r2SCAN+rVV10 predicts that cubic KCaCl₃ has a mean atoms-in-molecules (AIM) basin volume for K of 26.3 Å³, a mean atoms-in-molecules (AIM) basin volume for Ca of 12.3 Å³ and a mean atoms-in-molecules (AIM) basin volume for Cl of 36.9 Å³.